Hg3MgSTe3 (space group Pmm2, no. 25) | HSE06 (remark: doubtful) | theoretical smallest direct gap: 0.617 eV
Al2As3Ga2N (space group P-4m2, no. 115) | r²SCAN | theoretical smallest direct gap: 0.813 eV
BaZrTi2O7 (space group C2) | optB86b-vdW | theoretical smallest direct gap: 3.871 eV
SrBi2SnO6 (strontium bismuth tin oxide) (space group R3, no. 146), -2.4% biaxial strain in the (10-10) plane, other dimensions held | HSE06 | theoretical smallest direct gap: 4.138 eV | energy relative to the unstrained cell: 8.141 meV/atom | mean in-plane stress, positive in tension: -3.560 GPa